Computed values

YScMg$_2$Pd$_4$ (space group R-3m) | r2SCAN | σ$_{abs}$/V for a small spherical nanoparticle in water at λ = 400–700 nm: 34 μm²/μm³ | σ$_{abs}$/V for a small spherical nanoparticle in water at λ = 700–1350 nm: 3.4 μm²/μm³
La2NiPd3Ga2 (space group P3m1) | r2SCAN | σ$_{abs}$/V for a small spherical nanoparticle in water at λ = 400–700 nm: 22 μm²/μm³ | σ$_{abs}$/V for a small spherical nanoparticle in water at λ = 700–1350 nm: 7.2 μm²/μm³
full-Heusler Pd$_2$TiSn | r2SCAN | σ$_{abs}$/V for a small spherical nanoparticle in water at λ = 400–700 nm: 12 μm²/μm³ | σ$_{abs}$/V for a small spherical nanoparticle in water at λ = 700–1350 nm: 6.5 μm²/μm³
Y$_3$ScRu$_4$ (space group P4/mmm) | r2SCAN | E$_{form}$: -0.34 eV per atom
NaAmW$_2$O$_8$ (space group I-4) | r2SCAN | m$_h$* (ab plane): 29 m0
Tl3AmS3 (space group P21/m) | r2SCAN+rVV10 | S 3p orbital occupancy per atom: 4.5 | centre of gravity of the occupied S 3p states with respect to the Fermi energy: -2.66 eV
ZrRh$_4$Zn$_3$ (space group P4/mmm) | r2SCAN | density of states at the Fermi level: 0.34 per eV per atom
SrGaPO (space group P6$_3$mc) | r2SCAN | energy separation ΔE to the next valence band: 0.00 eV